Within transition-state theory on r2SCAN+rVV10, one H2 molecule in As2Se3 in non-crystalline form (at the limiting aperture of a single model cell, centered 2.31 Å from the closest atom of the undeformed glass, with a nearest contact of 2.45 Å from diffusant H to network Se) (remark: not checked against measurements; a learned potential made the glass; a lower path may be missing; uncertain by an order of magnitude or more; a real film may be far more permeable) is found to have a log10 of that cell's dilute-gas permeability in mol/(m s Pa) at 25 °C of -23.0, a log10 of that cell's dilute-gas permeability in mol/(m s Pa) at 200 °C of -19.3 and a log10 of that cell's dilute-gas permeability in mol/(m s Pa) at 400 °C of -17.4.

the second intermediate in the aqueous cleavage of the Ge-Ge bond of Ge(GeH3)2F-GeH3 (a cluster model of germanium) by OH⁻ (3 further explicit waters, etchant at 1 mol/L, associative path; at this point: with the bond broken and a new group on the center) was studied in B3LYP-D4/C-PCM, where its length of the Ge–Ge bond to the leaving group equals 4.159 Å, its new-bond length d(Ge–O) equals 1.814 Å and its angle subtended at the central atom by the added group and the leaving group equals 96 °.

Within r2SCAN on r2SCAN+rVV10 geometries, an N atom (in C6H19N3OTa; bonded to 2 C and Ta; accepting an H bond from O; one of 2 alike) of the adsorbed product of the step O-Ta(NMe2)4* + H2O → O-Ta(NMe2)3(OH)* + HNMe2 (earlier: Ta(NMe2)5 binds at O-H and loses NMe2 as HNMe2) on hydroxylated hexagonal La2O3(0001) surface at a coverage of 10.0 OH nm⁻² (adsorbed at a surface density of 0.83 × 10¹⁴ per cm²) (remark: one of several forms of this termination; the surface is metastable, as it has a lower form; the product may have lower forms) is found to have a ground-state Bader charge of N of -1.28 e and a difference between the highest and lowest initial-state N 1s shifts of like atoms of 0.12 eV.

a shorted metal-ferroelectric-metal structure of Pca2_1 Hf0.5Zr0.5O2(111) with Ru(0001) as top and bottom electrodes (6 cation planes thick, ordered alloy, hcp Ru strained to fit the film, abrupt single-domain model, polarization counted from cubic fluorite, with Zn in place of all the outermost cations and 1 O removed for each outermost cation at its top interface, polarized toward the top interface, at the interface that the polarization points toward) was studied in r2SCAN+rVV10 (remark: not checked against measurements; the film reconstructed here), where its distance along the interface normal from the film's last cations to the 1st electrode layer equals 2.23 Å, its buckling of the first electrode layer equals 0.14 Å and its QTAIM charge per unit area on the closer half of the electrode equals 0.77 e/nm².

Within LC-ωPBE-D3(BJ)/SMD//B3LYP-D4, the HF2⁻ + NH4⁺ cleavage of SiF3-H at its Si-H bond in water (1 M pre-complexed etchant, +3 explicit H2O, associative route) (remark: this method missed its lab check) is found to have a relative Gibbs energy of intermediate 4 (adduct, 25 °C, separated reactants taken as zero) of -6.2 kJ/mol, a Gibbs energy of the fifth transition state relative to the separated reactants (Si-H breaks and H transfer, 25 °C) of 7.7 kJ/mol and a free energy of the product complex with respect to the isolated reactants at 25 °C of -116.8 kJ/mol.

H scission step SiHOC(CH3)(CHC(CH3)(O))* → SiOC(CH3)(CHC(CH3)(O))* + H* on the (10-11) facet of Ru was studied in rev-vdW-DF2 (remark: this method missed its lab check; the saddle is mainly another motion than the bond's breaking), where its activation energy from the adsorbed reactant equals 0.08 eV.

Within harmonic transition-state theory on r2SCAN+rVV10//rev-vdW-DF2, H loss from SiH2I2* to give SiHI2* and H* on the Si-terminated (110) facet of Mo3Si already carrying 8.9 Cl adatoms per nm² (slab cell with a surface area of 1.35 nm²) (remark: the same calculation in rev-vdW-DF2 missed its lab check on clean surfaces' barriers; the surface itself rearranges; the barrier may be too high, as the path starts above the reactants' lowest state; the layer rearranges into a higher form than its reference, and a lower one may exist) is found to have a log10 of the reverse rate coefficient in s⁻¹ per surface site at 300 °C, for unit coverages of the reacting species of -4.3.

Within r2SCAN+rVV10, a hexagonal wurtzite ZnO(0001) slab between the C-terminated (111) surfaces of two TaC electrodes shorted together (film: 8 cation layers, single domain, electrodes: cubic (B1) TaC strained to film, interfaces: abrupt) (remark: not checked against measurements; carriers spilled into the film in r2SCAN+rVV10, so barriers and fields reflect a pinned band edge, not the interface) is found to have an out-of-plane polarisation at the film centre normalised to the bulk value of 106 %.

A C atom (bonded to 3 H and Si; C-Si 1.85 Å) of intact adsorbed SiMe2(NMe2)2 on clean bixbyite In2O3(111) surface (adsorbed at a surface density of 0.56 × 10¹⁴ per cm²) was studied in r2SCAN+rVV10, where its bonded C–H distance equals 1.09 Å and its height above the topmost non-hydrogen atom of the adsorbate-free surface equals 2.3 Å.

Within r2SCAN + harmonic transition-state theory, B_i migration in V2N in P-31m, No. 162 (highest-D direction, (001) in-plane, exposed to B2H6 and H2 each at 1 bar, Henrian behavior and no compound precipitation assumed) (remark: not checked against measurements; the lowest interstitial has a host atom off its site, which may take a high barrier to reach; in the undisturbed crystal it would dissolve less, bind to vacancies more strongly and perhaps move faster; one saddle of the network is mostly a move of host atoms, with an assumed prefactor) is found to have a log10 P (permeability in atoms/m/s, T = 100 °C) of -12.7.

The reaction HCl(g) → HCl(surface, split or whole) on SrTiO3(001) (tetragonal, TiO2-terminated), bare before adsorption of 0.8 HCl per nm² (1.21 nm² slab cell) was studied in r2SCAN+rVV10 (remark: not checked against measurements), where its avg. reaction energy, zero to current coverage equals -1.94 eV.

Within r2SCAN+rVV10, vacancy-compensated Gd-doped Pca2₁ Hf0.75Zr0.25O2, Gd on 12.5% of cation sites and vacancies on 3.12% of O sites (fully relaxed Hf21Zr7Gd4O62 supercell, one special quasi-random structure) is found to have a mean BEC of Gd of 4.01 e, a mean BEC of Hf of 5.15 e, a mean BEC of Zr of 5.28 e and a mean BEC of O of -2.60 e.

Within r2SCAN ΔSCF on r2SCAN+rVV10 geometries, a Cl atom (bonded to Hf, and to Hf of the surface; one of 2 alike) of intact adsorbed HfCl4 on bare m-HfO2(001) surface (adsorbed at a surface density of 0.95 × 10¹⁴ per cm²) (remark: its lab check passed, but had no case like this; the surface is metastable, as it has a lower form; partly dissociated, with a bond stretched by over 18%; a bond of the surface opens) is found to have an E_B(Cl 2p3/2) (adsorbate-free surface E_vac = 0, calibrated to one experimental line) of 204.19 eV.

interstitial H near SiO2 on polar Al0.25Ga0.75N faces (SiO2 on N-face Al0.25Ga0.75N(000-1), interface 2, 2.6 Å deep in the Al0.25Ga0.75N, 1 N neighbours for q = +1, 3 Al for q = -1) was studied in r²SCAN (remark: one site in one model; its depth differs with its charge; the same calculation in HSE06 missed its lab check), where its E(+1/-1) − E_V, with E_V of Al0.25Ga0.75N equals 2.52 eV.

Within r2SCAN+rVV10, the etch step (*O)3Si(OH) + H2O(g) + H2O(g) → (*O)2Si(OH)2 + *OH + H2O(g) (H2O breaking the Si-O back bond, with a second H2O as the proton's relay) on a-SiO2 (1.4 free OH nm⁻²) (reacting Si initially has O nearest neighbors at 1.62, 1.64, 1.64 and 1.66 Å and loses its bond to the one at 1.66 Å, 1.45 nm² cell) (remark: one patch of a glass that a learned potential made; one site of one small amorphous model; the surface is metastable, as it has a lower form) is found to have a Si-O distance at the transition state (a bond that the reaction forms) of 1.77 Å, an O-H distance at the TS (shorter of the two bonds formed) of 1.93 Å, an O-H bond length at the saddle point, longer of two new bonds of 2.60 Å, an O-H distance at the TS (shorter of the two bonds cleaved) of 0.97 Å, an O···H distance in the TS, longer of the two bonds that break of 1.00 Å and a silicon–oxygen separation in the transition state for the bond that breaks of 2.27 Å.

Within HSE06 on r2SCAN geometries, an O atom (bonded to 2 In and 1 Zn; 1.54 Å from the defect) at interstitial H (charge +1; as a hydroxyl; nearest metals Ga at 2.2 Å, Zn at 2.4 Å, Zn at 2.4 Å, Zn at 2.5 Å and In at 2.7 Å) in non-crystalline InGaZnO4 formed by cooling at 3 kelvin per picosecond (remark: such values missed their lab check; a learned potential made the glass) is found to have a ¹⁷O quadrupole coupling constant (C_Q) of 4.27 MHz.